Computed values

With DFT-HSE06, we obtain for a fluorine–hafnium defect pair (F$_\text{O}$–Hf$_\text{Al}$) in rhombohedral AlLaO$_3$ in R-3c (remark: shallow levels aren't counted) an upper limit of the stable charge-state range of 2 e and a lowest stable charge state q$_{min}$ of 1 e. With DFT-HSE06, we obtain for an aluminum–hydrogen defect pair (Al$_\text{Ge}$–H$_\text{i}$) in α-quartz GeO$_2$ in P3$_1$21 (remark: shallow levels aren't counted) an upper limit of the stable charge-state range of 1 e and a lowest stable charge state q$_{min}$ of 0 e. Calculations on interstitial H next to interstitial O in monoclinic ZrO2 in P21/c with DFT-HSE06 (remark: shallow levels aren't counted) yield an upper limit of the stable charge-state range of 3 e and a lowest stable charge state q$_{min}$ of -3 e. With DFT-HSE06, we obtain for In on Si's site next to Sn on Si's site in diamond cubic Si in Fd-3m (remark: shallow levels aren't counted) an upper limit of the stable charge-state range of 0 e and a lowest stable charge state q$_{min}$ of -1 e.